Simulation summary

We ran ωB97X-D3(BJ) on the gas-phase silylation Cu(dmap)2 + SiH2Cl2 → Cu(SiHCl2)(dmap) + Hdmap (Hdmap: 1-dimethylamino-2-propanol, dmap: 1-dimethylamino-2-propoxide) and found that its Cu–O bond distance (reacting bond, first reactant) is 1.88 Å, its Cu-O Mayer BO (reacting bond, reactant 1) is 1.17, its Hirshfeld atomic charge on copper in reactant 1 is 0.57 e, its bond distance d(H–Si) (reactant 2, reacting bond) is 1.47 Å and its Mayer bond order in reactant 2 of the H–Si bond involved in the reaction is 0.94.
When the transition state of the gas-phase ligand exchange Cu(hfac)(vtms) + BH3 → CuH(vtms) + BH2OC(CF3)(CHC(CF3)(O)) (singlet path, step 2 of 2; hfac: hexafluoroacetylacetonate, vtms: vinyltrimethylsilane, SiC5H12) is calculated with ωB97X-D3(BJ), the Cu–O distance (bond broken in the reaction) is 3.04 Å, the Mayer bond order of the reaction's scissile Cu–O bond is 0.00, the B–H distance (bond broken in the reaction) is 1.28 Å, the Mayer bond order of the reaction's scissile B–H bond is 0.61, the d(Cu–H) for the bond formed by the reaction is 1.73 Å and the Mayer bond order of the new Cu–H bond made by the reaction is 0.37.